P₂Ir₂O₇ in Fd3̄m was studied in DFT (r2SCAN), where its average DOS within approximately ±0.4 eV of the Fermi level equals 0.327 states/eV per atom.
Within DFT-PBEsol, VTiO₄ in Pmn2₁ (on the lattice of VWO4) is found to have an average DOS within approximately ±0.4 eV of the Fermi level of 0.263 states/eV per atom, a DOS spin polarization near E_F of 85.82 %, an arithmetic mean of the Voigt and Reuss shear moduli of 59.67 GPa, a Hill Young's modulus E_H of 149.4 GPa, a maximum atom-resolved spin moment of 0.838 μ_B and a VRH Poisson's ratio of 0.252.
Within DFT-PBEsol, Pd₉Mn₇ in I4/mmm (+1.2% biaxial strain in the (110) plane) (remark: not the ground state) is found to have an average DOS within approximately ±0.4 eV of the Fermi level of 0.485 states/eV per atom, a DOS spin polarization near E_F of -21.05 %, a maximum atom-resolved spin moment of 3.910 μ_B, a strain energy E_s of 2.913 meV atom⁻¹ and a mean in-plane stress σ_∥ (positive = tensile) of 2.851 GPa.
Within DFT-PBEsol, Zr₂Sr₃Se₇ in I4/mmm is found to have an average DOS within approximately ±0.4 eV of the Fermi level of 0.171 states/eV per atom.